Computed values

reaction Al(hfac)I2* → AlI2* + hfac* on Al/Cu-terminated η2-CuAl(001) (axes b < c < a), hfac: hexafluoroacetylacetonate by rev-vdW-DF2 (remark: DFT didn't follow the whole path) → Al-O bond length in the transition state (breaking bond) 3.98 angstrom, magnitude of the imaginary frequency at the transition state in the rigid-slab approximation 8 cm⁻¹, net adsorbate charge at the transition state from Bader analysis -2.30 e, change in forward activation energy on including zero-point energy -0.02 eV
formation of AlH2* and hfac* from AlH2(hfac)* on the Cu(111) substrate, hfac: hexafluoroacetylacetonate by rev-vdW-DF2 (remark: DFT didn't follow the whole path) → Al-O bond length in the transition state (breaking bond) 3.96 angstrom, magnitude of the imaginary frequency at the transition state in the rigid-slab approximation 32 cm⁻¹, net adsorbate charge at the transition state from Bader analysis -0.20 e, change in forward activation energy on including zero-point energy -0.03 eV